NbMoS₄ (R3̄m) (1/1 SL) was studied in GFN1-xTB (tight binding) (remark: doubtful: it relaxed to a cell whose proportions differ from the given one's by over 8%), where its density of electronic states g(E) within roughly 0.4 eV on either side of the Fermi level equals 0.771 states/eV per atom. Within SG4, MgTiIrZn (F-43m) is found to have a theoretical electronic band gap of 0.00 eV. Within r²SCAN+rVV10, Ga2AsP (Pca21) (2 + 2 superlattice) is found to have a CBM effective mass of 0.17 m_0. Nb₄Ru₂Co₃Pt₃ (R3̄m) (2/2 SL) was studied in PBEsol, where its E_form equals -0.13 eV atom⁻¹. Within HSE06, RbAlP (C2/m) is found to have an a-axis lattice constant of 10.69 Å, a cell length b of 3.955 Å, a lattice parameter c of 8.466 Å, a ρ_calc of 3.054 g/cm³, an average nearest-neighbor distance ⟨d_NN⟩ of 2.693 Å and a β (conventional cell) of 119.4 deg. Within LDA, Sr2SiGeO6 (P4/mmm) (1 + 1 superlattice) is found to have a hole conductivity effective mass (directional harmonic mean) of 0.911 m_0 and a 50th-percentile optical transition energy of 10.53 eV. Within r²SCAN, Ca₂Cu₃Ga (R3̄m) is found to have an atomic volume of 17.7 Å³ per atom. LaFeGe (P4/nmm) was studied in HSE06, where its Θ_D (elastic) equals 261.9 K.